First-principles data

SevenNet-0 (machine-learned potential) gives AlGa3O6 (Cm) a highest zone-centre vibration of the computed cell of 722.0 cm⁻¹ and an energy of mixing from Ga2O3 and Al2O3 in the C2/m structure of -2.415 meV/atom. GGA-PBEsol predicts that SnGe2Si (I2_12_12_1) has a highest zone-centre vibration of the computed cell of 369.3 cm⁻¹ and an energy of mixing from Ge3Si and Sn3Si in the P-4m2 structure of 19.89 meV/atom. GGA-PBEsol predicts that LuAlO3 (R-3c) has a highest zone-centre vibration of the computed cell of 772.6 cm⁻¹. EAM (force field) predicts that Mo2CuNiAl8 (P4/mmm) has a highest zone-centre vibration of the computed cell of 297.7 cm⁻¹ and an energy of mixing from MoCuAl4 and MoNiAl4 in the I4/mmm structure of -0.207 meV/atom. MACE-MPA-0 (machine-learned potential) gives Sr4HfZrTi2O12 (I4/mmm) a highest zone-centre vibration of the computed cell of 845.6 cm⁻¹. GGA-PBEsol gives SiC3 (P-4m2) a highest zone-centre vibration of the computed cell of 1064 cm⁻¹. PET-MAD-S 1.6 (machine-learned potential) predicts that Rb2AgInBr3Cl3 (Fmm2) has a highest zone-centre vibration of the computed cell of 258.9 cm⁻¹. PET-OMat-S+D3(BJ) (machine-learned potential) gives AlInSe2 (P1) a highest zone-centre vibration of the computed cell of 337.4 cm⁻¹.